Simulation summary

At the MACE-MPA-0 (machine-learned potential) level, CsMgI$_3$ (space group P6$_3$/mmc, #194) shows an atomic volume of 43.1 Å³ per atom.
At the LAK level, RhIrAl$_2$ (space group P4/mmm, #123) shows a calculated E$_{gap}$ of 0.00 eV.
According to B3LYP, ordered MoS$_{0.5}$Se$_{1.5}$ (space group P3m1, #156) has a calculated E$_{gap}$ of 1.64 eV.
In the lab, TiCo (Pm-3m) shows a band gap of 0 eV (a metal, no gap). At the revPBE level, TiCo (space group P-6m2, #187) shows a calculated E$_{gap}$ of 0.00 eV.